First-principles data

Q: What does r²SCAN+rVV10 give for aluminum scandium oxynitride glass (Al0.9Sc0.1O0.965N0.357) (remark: a learned potential made the glass)?
A: The phonon heat capacity C_v(100 K) in the harmonic approximation is 0.211 kJ/(kg K), the phonon heat capacity C_v(150 K) in the harmonic approximation is 0.381 kJ/(kg K), the phonon heat capacity C_v(200 K) in the harmonic approximation is 0.534 kJ/(kg K), the phonon heat capacity C_v(250 K) in the harmonic approximation is 0.661 kJ/(kg K), the phonon heat capacity C_v(300 K) in the harmonic approximation is 0.761 kJ/(kg K) and the phonon heat capacity C_v(400 K) in the harmonic approximation is 0.899 kJ/(kg K).